Simulation summary

TiAgAl3 (P3m1) by DFT (PBEsol) -> DOS within ~0.2 eV of EF 0.637 states/eV per atom
monoclinic La3AsS3 (No. 11), uniaxial [001] strain of +0.8% by hybrid DFT (HSE06) -> cell length a 8.134 Å, unit-cell parameter b 4.328 Å, lattice parameter c 11.77 Å, calculated density 4.796 g/cc, avg. NN distance rNN 2.853 Å, minimum first-shell coordination distance d_min of La 2.745 Å
hexagonal Mn2Co3Ge (No. 194) by BEEF-vdW (remark: doubtful: it includes the strain energy of another functional's geometry) -> E_f 0.0 eV per atom
hexagonal ScAuAl (No. 190), under biaxial strain of +1.6% in the (10-10) plane by AM05 -> DOS within ~0.4 eV of EF 0.486 states/eV per atom
RbKCu4Cl4I2 (Pm), +1.5% biaxial strain in the (100) plane by hybrid DFT (HSE06) -> calculated Eg^dir 3.438 eV, strain energy 0.137 meV per atom, average of the two in-plane principal stresses (tension taken as positive) 0.143 GPa
tetragonal Ni7AlGe2 (No. 139), under biaxial strain of +0.75% in the (001) plane by DFT (PBEsol) -> DOS within ~0.2 eV of EF 0.428 states/eV per atom, strain energy 0.603 meV per atom, average of the two in-plane principal stresses (tension taken as positive) 1.141 GPa
Mg2PdAl (P4/mmm), -1.2% uniaxial strain along [100] by mBEEF -> DOS within ~0.2 eV of EF 0.326 states/eV per atom, Fermi velocity averaged over the Fermi surface 9.446 10⁵ m/s, strain energy -0.087 meV per atom, uniaxial normal stress (compression negative) -0.223 GPa
triclinic C4H5N3O5 (No. 2), at p = 1 GPa by DFT (r2SCAN) (remark: doubtful) -> me* 4.77 m0
Ba3SrMg4 (P4/mmm), -1.5% uniaxial strain along [001] by r2SCAN-L -> calculated energy gap 0.0 eV
Pd2BiTe (P-6m2), -1.2% uniaxial strain along [1-100] by DFT (PBEsol) -> cell volume per atom 22 Å3/atom
rhombohedral Ba2TlNbO6 (No. 148) by hybrid DFT (HSE06) -> cell volume per atom 15 Å3/atom
rhombohedral SnGe12Si (No. 160) by DFT (r2SCAN) -> calculated energy gap 0.0 eV
CaMg5As4 (P-3m1), +1% biaxial strain in the (0001) plane by LMBJ -> calculated energy gap 1.5 eV
rhombohedral InGa6N7 (No. 146) by DFT (r2SCAN) -> calculated Eg^dir 1.702 eV
hexagonal xenon (Xe) (No. 194) by HSEsol -> calculated Eg^dir 7.320 eV, directional harmonic mean hole mass ⟨1/mh*⟩⁻¹ 2.205 m0; vs lab value: Xe (solid, Fm-3m): band gap 9.3 eV (55 K)
vanadium dioxide(R), uniaxial [110] strain of -0.75% by DFT (r2SCAN) -> calculated energy gap 0.0 eV; vs lab value: unstrained VO2 (P21/c): band gap 0.6 eV (298 K)